Calculated properties

Task: estimate the r2SCAN+rVV10 result for diethylzinc adsorbed on a full inhibitor layer of (dimethylamino)trimethylsilane (bound by SiMe3(NMe2) + H* → SiC3H9* + C2H7N; 2.5 per nm²), less one molecule per cell, on a-HfO$_2$ with an OH site density of 6.7 sites/nm² (1.19 nm² cell) (remark: one patch of a glass that a learned potential made).
Answer: shortest distance from the molecule's Zn to the surface's O 2.16 Å, height of the precursor's Zn above the undisturbed layer's top heavy atom -2.8 Å and net Bader charge of the adsorbed molecule -0.04 e